When the aqueous cleavage of the Si-O bond of SiF3-OSi(OH)3 (a cluster model of SiO2) by OH⁻ with N(CH3)4⁺ (3 further explicit waters, etchant at 1 mol/L, its parts already together, associative path) is calculated with ωB97M-V/SMD//B3LYP-D4 (remark: this method missed its lab check), the electronic energy change on forming the reactant complex from the isolated reactants is -106.3 kJ/mol, the electronic energy of TS1 (Si–O bond formation and H transfer) relative to the separated reactants is -104.9 kJ/mol, the electronic energy of adduct IM1 with respect to the separated reactants is -182.0 kJ/mol, the ΔEel(TS2, Si–O formation) vs. separated reactants is -145.6 kJ/mol, the ΔEel(separated reactants → adduct IM2) is -160.0 kJ/mol and the ΔEel for separated reactants → TS3 (3 H transferred) is -113.0 kJ/mol.
We ran optB88-vdW//rev-vdW-DF2 on CH2CCH2(ads) on the mixed Mo–Si termination of tetragonal MoSi2(110) (remark: the same calculation in rev-vdW-DF2 missed its lab check on binding energies) and found that its Gibbs free energy change on adsorption (harmonic) at 200 °C and 10 Pa is -0.97 eV, its Gibbs free energy change on adsorption (harmonic) at 300 °C and 10 Pa is -0.69 eV and its Gibbs free energy change on adsorption (harmonic) at 400 °C and 10 Pa is -0.41 eV.
We ran HISS on N-doped amorphous In-Ga-O (one N_O, In:Ga = 3:1) (fourfold O site in the pristine host, with Ga at 1.85 Å and In at 2.17, 2.31 and 2.32 Å) (remark: a learned potential made the glass; not checked against measurements, and a related check on crystals missed; a single hole may be bound too weakly; one site in one model; includes a lasting rearrangement of the glass) and found that its E_CBM - E(+/0) is 1.02 eV, its E_CBM - E(0/-) is 0.88 eV, its E(+/0) - E_VBM is 2.16 eV and its E(0/-) - E_VBM is 2.30 eV.
When a C atom (in CO; bonded to O, and to Cu of the surface) of reacted Cr(CO)6 (split into C5CrO5 (on Cu) and CO (on Cu)) on pristine copper (111) substrate (coverage = 1.14/nm2) is calculated with PBEsol ΔSCF on r²SCAN+rVV10 geometries (remark: not checked against measurements; other products may be lower), the carbon 1s binding energy plus the work function of the adsorbate-free surface, relative to the 1s binding energy of carbon bonded to oxygen and chromium in Cr(CO)6 vapor is -2.44 eV.
We ran RPBE//r²SCAN+rVV10 on the reaction Ag* + Cl* + CF3COOH(g) → Ag(CF3COO)* + HCl(g) at a top Ag atom (originally bonded to 4 Cl) on AgCl(100) facet (1.81 nm² surface cell) (remark: not checked against measurements; the whole slab distorted, so it may not be the real surface) and found that its reaction energy of the ligand's uptake is 1.12 eV.
When interstitial Ga in amorphous Al2O3 (EF halfway between the valence and conduction band edges) is calculated with r²SCAN+rVV10 on r²SCAN geometries (remark: not checked against measurements; a learned potential made the glass), the most stable charge state is 1 e.
When the Si_i defect in InAs (q = +2) is calculated with r²SCAN + T-matrix (remark: not checked against measurements; the defect's scattering is probably a little low; a weak resonance can come from the cell's size; the host's gap nearly or wholly closes in this functional), the frequency of resonant phonon scattering is 2.8 THz.
We ran r²SCAN ΔSCF on an O atom (neighbours In at 2.04 Å (which has 5 O), In at 2.06 Å (6 O), In at 2.09 Å (5 O)) in In2O3 in the amorphous state (non-defective cell, melt-quench realization 2) (remark: not checked against measurements; a learned potential made the glass) and found that its O 1s XPS binding energy shift vs. the mean over O atoms in the defect-free film is -0.24 eV.